{"compound": "CuO(101) slab", "space_group": "P42/mmc, #131", "system": "5.1 Å thin film", "method": "r²SCAN", "electronic DOS in a window of about ±0.2 eV centered on the Fermi energy [states/eV per atom]": 0.620}
{"compound": "BiAuAsCl", "space_group": "R3m, #160", "system": "free-standing 2D crystal, 3-layer slab", "method": "PBE+D3(BJ)", "electronic DOS in a window of about ±0.2 eV centered on the Fermi energy [states/eV per atom]": 0.631}
{"compound": "Si2CGe(11-20) slab", "space_group": "P3m1, #156", "system": "5.2 Å thin film", "method": "PBE", "electronic DOS in a window of about ±0.2 eV centered on the Fermi energy [states/eV per atom]": 0.470}
{"compound": "PtPdZn2", "space_group": "Pmmm", "system": "(110) surface, 8.7 Å film", "method": "PBEsol", "electronic DOS in a window of about ±0.2 eV centered on the Fermi energy [states/eV per atom]": 0.314}
{"compound": "1T-TiSe2", "space_group": "P-3m1", "system": "sheet, 4 layers", "method": "PBE+D3(BJ)", "electronic DOS in a window of about ±0.2 eV centered on the Fermi energy [states/eV per atom]": 0.306}
{"compound": "LiPd", "space_group": "P-6m2", "system": "(11-20) surface, 8.2 Å film", "method": "PBE", "remark": "doubtful", "electronic DOS in a window of about ±0.2 eV centered on the Fermi energy [states/eV per atom]": 0.398}
{"compound": "ordered W0.5Mo0.5Te2", "space_group": "Pm, #6", "system": "free-standing 2D crystal, 1L nanosheet", "method": "PBE", "electronic DOS in a window of about ±0.2 eV centered on the Fermi energy [states/eV per atom]": 0.195}
{"compound": "HfZrTiN3", "space_group": "Imm2", "system": "(010) surface, 4.4 Å film", "method": "PBEsol", "electronic DOS in a window of about ±0.2 eV centered on the Fermi energy [states/eV per atom]": 0.491}
{"compound": "NbRu2Al", "space_group": "Fm-3m", "system": "(110) surface, 4.3 Å film", "method": "r²SCAN", "electronic DOS in a window of about ±0.2 eV centered on the Fermi energy [states/eV per atom]": 0.746}
{"compound": "PbGe", "space_group": "F-43m", "system": "(110) surface, 13.6 Å film", "method": "PBE", "remark": "doubtful", "electronic DOS in a window of about ±0.2 eV centered on the Fermi energy [states/eV per atom]": 0.228}
{"compound": "AlBi2TiO6(11-20) slab", "space_group": "R-3, #148", "system": "8.3 Å thin film", "method": "LDA", "electronic DOS in a window of about ±0.2 eV centered on the Fermi energy [states/eV per atom]": 0.156}
{"compound": "gray antimony (Sb)", "system": "(11-20) facet, 4.4 Å thin film", "method": "LDA", "electronic DOS in a window of about ±0.2 eV centered on the Fermi energy [states/eV per atom]": 0.292}
{"compound": "WC-type NbN(11-20) slab", "space_group": "P-6m2, #187", "system": "10.4 Å thin film", "method": "vdW-DF", "electronic DOS in a window of about ±0.2 eV centered on the Fermi energy [states/eV per atom]": 0.474}
{"compound": "marcasite-type NiAs2(100) slab", "system": "7.1 Å thin film", "method": "PBE", "electronic DOS in a window of about ±0.2 eV centered on the Fermi energy [states/eV per atom]": 0.494}
{"compound": "rock-salt ZrC", "space_group": "Fm-3m", "system": "(110) surface, 6.6 Å film", "method": "r²SCAN", "electronic DOS in a window of about ±0.2 eV centered on the Fermi energy [states/eV per atom]": 0.167}
{"compound": "ZnMg2", "system": "thin film exposing the (001) face, t ≈ 14 Å, outermost Mg atoms replaced with In", "method": "PBE", "remark": "doubtful", "electronic DOS in a window of about ±0.2 eV centered on the Fermi energy [states/eV per atom]": 0.385}
{"compound": "CuCoSi4(11-20) slab", "space_group": "R-3m, #166", "system": "7.7 Å thin film", "method": "PBE", "electronic DOS in a window of about ±0.2 eV centered on the Fermi energy [states/eV per atom]": 0.323}
{"compound": "hcp Ag(10-10) slab", "space_group": "P63/mmc, #194", "system": "12.4 Å thin film", "method": "revPBE", "remark": "doubtful", "electronic DOS in a window of about ±0.2 eV centered on the Fermi energy [states/eV per atom]": 0.290}
{"compound": "TiS2", "space_group": "P-3m1, #164", "system": "free-standing 2D crystal, 2-layer slab", "method": "PBE+D3(BJ)", "remark": "doubtful", "electronic DOS in a window of about ±0.2 eV centered on the Fermi energy [states/eV per atom]": 0.135}
{"compound": "Ni", "space_group": "Fm-3m", "system": "(111) surface, 8.1 Å film", "method": "WC", "electronic DOS in a window of about ±0.2 eV centered on the Fermi energy [states/eV per atom]": 1.735, "spin polarization near the Fermi level [%]": -80.12, "largest local magnetic moment (spin contribution) [Bohr magnetons]": 0.720}
{"compound": "Cu", "space_group": "Fm-3m", "system": "(311) surface, 10.7 Å film", "method": "PBEsol", "electronic DOS in a window of about ±0.2 eV centered on the Fermi energy [states/eV per atom]": 0.293}
{"compound": "ordered Zr0.5Ti0.5Se2", "space_group": "P2/m, #10", "system": "free-standing 2D crystal, 2-layer slab", "method": "PBE+D2", "remark": "doubtful", "electronic DOS in a window of about ±0.2 eV centered on the Fermi energy [states/eV per atom]": 0.165}
{"compound": "rock salt TaC", "space_group": "Fm-3m, #225", "method": "r²SCAN", "electronic DOS in a window of about ±0.2 eV centered on the Fermi energy [states/eV per atom]": 0.305, "average band velocity magnitude at E_F [10⁵ m/s]": 9.961}
{"compound": "NbTiO4(100) slab", "space_group": "I-4m2, #119", "system": "7.8 Å thin film", "method": "r2SCAN+rVV10", "electronic DOS in a window of about ±0.2 eV centered on the Fermi energy [states/eV per atom]": 0.157}
{"compound": "Al2GaCo2(11-20) slab", "space_group": "P3m1, #156", "system": "4.0 Å thin film", "method": "PBEsol", "electronic DOS in a window of about ±0.2 eV centered on the Fermi energy [states/eV per atom]": 1.084}
{"compound": "L12 LaPd3", "space_group": "Pm-3m", "system": "(111) surface, 9.6 Å film", "method": "PBE", "electronic DOS in a window of about ±0.2 eV centered on the Fermi energy [states/eV per atom]": 0.356}
{"compound": "TiPtSi2", "space_group": "P21/m", "system": "(010) surface, 3.7 Å film", "method": "WC", "electronic DOS in a window of about ±0.2 eV centered on the Fermi energy [states/eV per atom]": 0.609}
{"compound": "BiSn(001) slab", "space_group": "Cmce, #64", "system": "13.0 Å thin film", "method": "r²SCAN", "remark": "doubtful", "electronic DOS in a window of about ±0.2 eV centered on the Fermi energy [states/eV per atom]": 0.452}
{"compound": "CuY", "system": "thin film exposing the (110) face, t ≈ 7 Å, outermost Y atoms replaced with Sc", "method": "LDA", "electronic DOS in a window of about ±0.2 eV centered on the Fermi energy [states/eV per atom]": 1.111}
{"compound": "C11b MoSi2(110) slab", "system": "9.1 Å thin film", "method": "AM05", "electronic DOS in a window of about ±0.2 eV centered on the Fermi energy [states/eV per atom]": 0.556}
{"compound": "C49 TiSi2", "space_group": "Cmcm", "system": "(001) surface, 8.8 Å film", "method": "r²SCAN", "electronic DOS in a window of about ±0.2 eV centered on the Fermi energy [states/eV per atom]": 0.303}
{"compound": "hcp La(10-10) slab", "space_group": "P63/mmc, #194", "system": "15.9 Å thin film", "method": "revPBE+D3(BJ)", "remark": "doubtful: the k-mesh, or the interpolation on it, may be too coarse", "electronic DOS in a window of about ±0.2 eV centered on the Fermi energy [states/eV per atom]": 1.601}